First-principles data

With DFT-LDA, we obtain for K₂HgGeSe₄ [I4̄2m, tetragonal] an electron effective mass of 0.37 electron masses.
With GFN1-xTB (tight binding), we obtain for face-centered cubic Ru (under biaxial strain of +1% in the (111) plane) an energy relative to the unstrained cell of 5.097 meV/atom and a mean in-plane stress, positive in tension of 4.888 GPa.
With PBEsol+SOC, we obtain for Hf₂Mn₄Al₃ [P3̄m1, trigonal] a magnetic moment of 0.33 μB per atom.
With PET-OMat-S (machine-learned potential), we obtain for MnNi₅In₄ [P4/mmm, tetragonal] (remark: without LO-TO splitting) a highest zone-center phonon of 228 cm⁻¹.
With DFT (r2SCAN), we obtain for Mg₄ZrAg₅ [P4/mmm, tetragonal] (under biaxial strain of -0.5% in the (110) plane) a volume of 18.2 Å³ per atom.
Calculations on CsTaCl₃ [P6₃/mmc, hexagonal] with DFT-LDA (remark: doubtful: it includes the strain energy of another functional's geometry) yield a formation energy of -1.50 eV per atom.
Calculations on Si3As4 [P-43m] with SCAN yield a volume of 21.4 Å³ per atom.
Calculations on In₄Hf₂GeO₁₂ [P1, triclinic] (constrained to the In₄Hf₂SnO₁₂ lattice) with DFT (r2SCAN) yield an electron effective mass of 0.30 electron masses.